Crystal; Case; Method; Kinetic energy of the Ti along the normal (at 68 fs) [eV]; Kinetic energy of the Ti along the normal (at 87.58 fs) [eV]; Kinetic energy of the Ti along the normal (at 108.37 fs) [eV]; Kinetic energy of the Ti along the normal (at 130.83 fs) [eV]
initially bare TiN(100), then modified (added O: 22.4 per nm²); recoil ejection of Ti from the surface, kick along the outward normal to the Ti atom, which has 5 Ti-O bonds to the surface and lies 2.15 Å below the highest atom, 0.71 nm² cell at 0 K, one trajectory after a recoil of 14.77 eV; r2SCAN molecular dynamics; 2.26; 1.56; 1.24; 1.11